Calculated properties

baddeleyite-type HfO₂, Ir substituting for Hf (Ir_Hf), charge +2, spin 3/2, about C1 symmetry, nucleus: O with 1 Ir at 1.93 Å and 2 Hf at 2.13 Å, 1.93 Å from the atom with the most spin | HSE06 hybrid DFT (remark: the ground state is unsure) | ¹⁷O HFC principal value Aii (lowest in magnitude): -0.74 MHz | oxygen-17 hyperfine interaction tensor eigenvalue with the middle absolute value: 4.02 MHz | oxygen-17 hyperfine interaction tensor eigenvalue farthest from zero: -17.6 MHz | core-polarization contribution to the ¹⁷O isotropic hyperfine coupling constant: 5.61 MHz
α-Al₂O₃ (R3̄c, no. 167), Ni substituting for Al (Ni_Al), charge -2, spin 1/2, about C1 symmetry, nucleus: O with 3 Al at 1.78 to 1.87 Å, 2.37 Å from the atom with the most spin | HSE06 hybrid DFT | ¹⁷O HFC principal value Aii (lowest in magnitude): -2.14 MHz | oxygen-17 hyperfine interaction tensor eigenvalue with the middle absolute value: -2.24 MHz | oxygen-17 hyperfine interaction tensor eigenvalue farthest from zero: -7.32 MHz | core-polarization contribution to the ¹⁷O isotropic hyperfine coupling constant: 0.75 MHz
monoclinic Ga₂O₃, Au substituting for Ga (Au_Ga), charge -1, spin 1/2, on the Ga site with 6 O at a mean 2.00 Å, about C1 symmetry, nucleus: O with 3 Ga at 1.85 to 2.05 Å and 1 Au at 2.25 Å, 2.25 Å from the atom with the most spin | HSE06 hybrid DFT | ¹⁷O HFC principal value Aii (lowest in magnitude): -46.9 MHz | oxygen-17 hyperfine interaction tensor eigenvalue with the middle absolute value: -46.9 MHz | oxygen-17 hyperfine interaction tensor eigenvalue farthest from zero: -93.1 MHz | core-polarization contribution to the ¹⁷O isotropic hyperfine coupling constant: 12.3 MHz
bixbyite In₂O₃, Ga–Zn complex (Ga_In–Zn_In), charge 0, spin 1/2, on the In site with 6 O at a mean 2.18 Å and the In site with 6 O at a mean 2.19 Å, about C1 symmetry, nucleus: O with 1 Ga at 2.12 Å and 2 In at 2.21 to 2.31 Å, with the most spin | HSE06 hybrid DFT (remark: a lower, rearranged state exists) | ¹⁷O HFC principal value Aii (lowest in magnitude): 76.0 MHz | oxygen-17 hyperfine interaction tensor eigenvalue with the middle absolute value: 76.7 MHz | oxygen-17 hyperfine interaction tensor eigenvalue farthest from zero: -299 MHz | core-polarization contribution to the ¹⁷O isotropic hyperfine coupling constant: 109 MHz
rock-salt MgO, Os substituting for Mg (Os_Mg), charge +3, spin 3/2, about Oh symmetry, nucleus: O with 1 Os at 1.96 Å and 5 Mg at 2.17 to 2.33 Å, 1.96 Å from the atom with the most spin, mean of 6 alike | HSE06 hybrid DFT | ¹⁷O HFC principal value Aii (lowest in magnitude): 5.13 MHz | oxygen-17 hyperfine interaction tensor eigenvalue with the middle absolute value: -7.77 MHz | oxygen-17 hyperfine interaction tensor eigenvalue farthest from zero: -7.77 MHz | core-polarization contribution to the ¹⁷O isotropic hyperfine coupling constant: 5.63 MHz
ordered Hf₀.₅Zr₀.₅O₂ (Pc, no. 7), Sc–Y complex (Sc_Hf–Y_Zr), polar orthorhombic phase, Hf and Zr in alternate (001) planes, charge -1, spin 1/2, about C1 symmetry, nucleus: O with 1 Hf at 2.04 Å, 1 Sc at 2.16 Å and 1 Zr at 2.16 Å, 2.73 Å from the atom with the most spin | HSE06 hybrid DFT (remark: this charge is never the stable one) | ¹⁷O HFC principal value Aii (lowest in magnitude): -0.14 MHz | oxygen-17 hyperfine interaction tensor eigenvalue with the middle absolute value: -0.40 MHz | oxygen-17 hyperfine interaction tensor eigenvalue farthest from zero: -22.4 MHz | core-polarization contribution to the ¹⁷O isotropic hyperfine coupling constant: 6.12 MHz
monoclinic ZrO₂, F–N complex (F_O–N_O), charge +1, spin 1/2, on the O site with 3 Zr at a mean 2.09 Å and the O site with 3 Zr at a mean 2.09 Å, about C1 symmetry, nucleus: O with 3 Zr at 2.06 to 2.15 Å, 2.87 Å from the atom with the most spin | HSE06 hybrid DFT (remark: this charge is never the stable one) | ¹⁷O HFC principal value Aii (lowest in magnitude): -0.78 MHz | oxygen-17 hyperfine interaction tensor eigenvalue with the middle absolute value: -1.01 MHz | oxygen-17 hyperfine interaction tensor eigenvalue farthest from zero: -11.2 MHz | core-polarization contribution to the ¹⁷O isotropic hyperfine coupling constant: 2.73 MHz
tetragonal rutile SnO₂, Cr substituting for Sn (Cr_Sn), charge 0, spin 1, about D2h symmetry, nucleus: O with 3 Sn at 2.05 to 2.06 Å, 3.63 Å from the atom with the most spin, mean of 4 alike | HSE06 hybrid DFT | ¹⁷O HFC principal value Aii (lowest in magnitude): -0.04 MHz | oxygen-17 hyperfine interaction tensor eigenvalue with the middle absolute value: -0.10 MHz | oxygen-17 hyperfine interaction tensor eigenvalue farthest from zero: -0.58 MHz | core-polarization contribution to the ¹⁷O isotropic hyperfine coupling constant: -0.03 MHz
hexagonal La2O3 (P-3m1), Fe on La's site, charge +2, spin 7/2, about Cs symmetry, nucleus: O with 1 Fe at 1.91 Å and 3 La at 2.61 to 2.85 Å, 1.91 Å from the atom with the most spin | HSE06 hybrid DFT | ¹⁷O HFC principal value Aii (lowest in magnitude): -8.70 MHz | oxygen-17 hyperfine interaction tensor eigenvalue with the middle absolute value: -13.4 MHz | oxygen-17 hyperfine interaction tensor eigenvalue farthest from zero: -16.7 MHz | core-polarization contribution to the ¹⁷O isotropic hyperfine coupling constant: 8.79 MHz
alpha-quartz SiO₂ (P3₂21, no. 154), B–Li complex (B_Si–Liᵢ), charge -1, spin 1/2, about C1 symmetry, nucleus: O with 2 Si at 1.60 to 1.75 Å and 1 Li at 2.09 Å, 1.75 Å from the atom with the most spin | HSE06 hybrid DFT (remark: this charge is never the stable one) | ¹⁷O HFC principal value Aii (lowest in magnitude): -188 MHz | oxygen-17 hyperfine interaction tensor eigenvalue with the middle absolute value: -190 MHz | oxygen-17 hyperfine interaction tensor eigenvalue farthest from zero: -232 MHz | core-polarization contribution to the ¹⁷O isotropic hyperfine coupling constant: 7.97 MHz
zircon-type HfSiO₄, vacant Si site (Va_Si), charge +2, spin 2, about Cs symmetry, nucleus: O with 1 Si at 1.86 Å and 2 Hf at 2.28 to 2.30 Å, 4.56 Å from the atom with the most spin, mean of 2 alike | HSE06 hybrid DFT (remark: a lower, rearranged state exists; the state is in doubt) | ¹⁷O HFC principal value Aii (lowest in magnitude): 18.4 MHz | oxygen-17 hyperfine interaction tensor eigenvalue with the middle absolute value: 19.5 MHz | oxygen-17 hyperfine interaction tensor eigenvalue farthest from zero: -75.9 MHz | core-polarization contribution to the ¹⁷O isotropic hyperfine coupling constant: 27.4 MHz
wurtzite ZnO, Ag–N complex (Ag_Zn–N_O), charge +2, spin 1, about Cs symmetry, nucleus: O with 1 N at 1.26 Å and 2 Zn at 2.11 Å, 1.26 Å from the atom with the most spin | HSE06 hybrid DFT | ¹⁷O HFC principal value Aii (lowest in magnitude): 21.4 MHz | oxygen-17 hyperfine interaction tensor eigenvalue with the middle absolute value: -39.6 MHz | oxygen-17 hyperfine interaction tensor eigenvalue farthest from zero: -53.9 MHz | core-polarization contribution to the ¹⁷O isotropic hyperfine coupling constant: 36.6 MHz